| Crystal | Space group | Theory | Remark | Energy of mixing from GeTiO4 and SnTiO4 in the P312 structure [meV/atom] |
|---|---|---|---|---|
| SnGeTi2O8 | P3, #143 | PBEsol | doubtful: the cell and its end members may not have kept one structure | 0.703 |